Calculated properties

InAu2Sb(1 1 0) [P4/mmm], 8.4 Å film by MS-B86bl (remark: doubtful) => vacuum work function 4.16 eV
BaPd5Ga2(1 0 0) [Immm], 9.9 Å film by DFT-HSE06 => vacuum work function 3.41 eV